First-principles data

Compound & System & Theory & Remark & Result \\
\hline
monolayer MoS$_2$ & one impact of a neutral 50 eV Ar atom, incident at 75° from the normal, on a line that passes 1.18 Å from S at the top and 0.63 Å from S at the top, slab at 0 K, depths below the host's highest atom, negative above it & r²SCAN molecular dynamics & one trajectory, not a mean & kinetic energy of the target slab 0.8 fs into the simulation 0.00 eV; kinetic energy of the target slab 5 fs into the simulation 0.00 eV; kinetic energy of the target slab 9.2 fs into the simulation 0.00 eV; kinetic energy of the target slab 13.4 fs into the simulation 0.00 eV; kinetic energy of the target slab 17.6 fs into the simulation 0.00 eV; kinetic energy of the target slab 21.8 fs into the simulation 0.00 eV \\
bare Ru(0001) & one impact of a neutral 50 eV Ar atom, incident along the normal, aimed at a point 0.1 Å from the middle of the widest gap between the top atoms, on a line that passes 1.46 Å from Ru at the top and 1.58 Å from Ru at the top, slab at 0 K, depths below the host's highest atom, negative above it & r²SCAN molecular dynamics & one trajectory, not a mean & kinetic energy of the target slab 28.8 fs into the simulation 9.07 eV; kinetic energy of the target slab 38.7 fs into the simulation 22.78 eV; kinetic energy of the target slab 59.6 fs into the simulation 19.23 eV; kinetic energy of the target slab 87.7 fs into the simulation 16.95 eV; kinetic energy of the target slab 114 fs into the simulation 11.38 eV; kinetic energy of the target slab 140.1 fs into the simulation 10.15 eV \\
bare MgO(100) surface & one impact of a neutral 25 eV H atom, incident along the normal, on a line that passes 1.09 Å from O at the top and 1.11 Å from Mg at the top, slab at 0 K, depths below the host's highest atom, negative above it & r²SCAN molecular dynamics & one trajectory, not a mean & kinetic energy of the target slab 0.1 fs into the simulation 0.00 eV; kinetic energy of the target slab 1 fs into the simulation 0.00 eV; kinetic energy of the target slab 1.9 fs into the simulation 0.00 eV; kinetic energy of the target slab 2.9 fs into the simulation 0.00 eV; kinetic energy of the target slab 3.8 fs into the simulation 0.01 eV; kinetic energy of the target slab 4.8 fs into the simulation 0.07 eV \\
β-Si3N4(0001) with 6.0 NH2 and 6.0 NH per nm² & one impact of a neutral 25 eV Ar atom, incident along the normal, aimed at a point 0.1 Å from the highest Si atom, on a line that passes 0.52 Å from H 0.9 Å above the top and 0.98 Å from N at the top, slab at 0 K, depths below the host's highest atom, negative above it & r²SCAN molecular dynamics & one trajectory, not a mean & kinetic energy of the target slab 203.9 fs into the simulation 6.32 eV \\
α-quartz SiO$_2$(0001) with 9.7 geminal silanols per nm² after 6.3 OH per nm² were exchanged for F & one impact of a neutral 50 eV Ar atom, incident along the normal, on a line that passes 0.42 Å from F at the top and 1.70 Å from H 0.1 Å below the top, slab at 0 K, depths below the host's highest atom, negative above it & r²SCAN molecular dynamics & the total energy wasn't well conserved; one trajectory, not a mean & kinetic energy of the target slab 0.8 fs into the simulation 0.00 eV; kinetic energy of the target slab 5 fs into the simulation 0.00 eV; kinetic energy of the target slab 9.2 fs into the simulation 0.04 eV; kinetic energy of the target slab 13.5 fs into the simulation 2.01 eV; kinetic energy of the target slab 16.2 fs into the simulation 9.00 eV; kinetic energy of the target slab 20.2 fs into the simulation 22.00 eV \\
uncovered W(100) substrate & one impact of a neutral 25 eV He atom, incident along the normal, on a line that passes 1.86 Å from W at the top and 1.99 Å from W at the top, slab at 0 K, depths below the host's highest atom, negative above it & r²SCAN molecular dynamics & one trajectory, not a mean & kinetic energy of the target slab 0.4 fs into the simulation 0.00 eV; kinetic energy of the target slab 2.3 fs into the simulation 0.00 eV; kinetic energy of the target slab 4.1 fs into the simulation 0.00 eV; kinetic energy of the target slab 6 fs into the simulation 0.00 eV; kinetic energy of the target slab 8 fs into the simulation 0.00 eV; kinetic energy of the target slab 10 fs into the simulation 0.01 eV \\
hydrogen-terminated silicon (100) in the 2×1 reconstruction (one H at each end of every dimer) & one impact of a neutral 25 eV Ne atom, incident along the normal, on a line that passes 1.92 Å from Si 1.2 Å below the top and 0.14 Å from Si 2.5 Å below the top, slab at 0 K, depths below the host's highest atom, negative above it & r²SCAN molecular dynamics & one trajectory, not a mean & kinetic energy of the target slab 27.1 fs into the simulation 4.81 eV; kinetic energy of the target slab 35.1 fs into the simulation 15.74 eV; kinetic energy of the target slab 69.8 fs into the simulation 8.12 eV; kinetic energy of the target slab 105 fs into the simulation 5.08 eV; kinetic energy of the target slab 140.2 fs into the simulation 3.90 eV; kinetic energy of the target slab 175.4 fs into the simulation 7.39 eV \\